Calculated properties

Cs2AgSb in Cmcm was studied in DFT-PBEsol, where its directional harmonic mean hole mass ⟨1/mh*⟩⁻¹ equals 1.208 m0, its polycrystalline shear modulus in the Voigt-Reuss-Hill approximation equals 5.83 GPa, its E_Hill equals 15.51 GPa, its largest normal-mode wavenumber at the simulation cell's Brillouin-zone center equals 191.9 cm^-1, its Poisson's ratio (Voigt–Reuss–Hill average) equals 0.330 and its polycrystalline P-wave velocity equals 2.118 km/s.
Within DFT (r2SCAN), AlB3P2As2 in Cmm2 is found to have a directional harmonic mean hole mass ⟨1/mh*⟩⁻¹ of 0.268 m0.
ZrSiC2 in P3m1 was studied in DFT-PBEsol (remark: doubtful), where its directional harmonic mean hole mass ⟨1/mh*⟩⁻¹ equals 0.348 m0.
Within DFT (r2SCAN), Y2GeO5 in Cmc21 (remark: doubtful) is found to have a directional harmonic mean hole mass ⟨1/mh*⟩⁻¹ of 1.699 m0.